formula  space group  case  theory  remark  result
orthorhombic NbMoSe3Te  Pmn21  two-dimensional structure, 1 layer thick  LDA  doubtful  work function 5.66 eV
rhombohedral Ag2Cr3TaS8  R-3m  neutral V_Ag defect, supercell size: 28 atoms  PBEsol  -  density of states within about 0.4 eV of the Fermi level 0.347 states/eV per atom; spin polarisation near the Fermi level 70.05 %; net spin moment of the cell 17.03 μB; largest spin moment on one atom 2.689 μB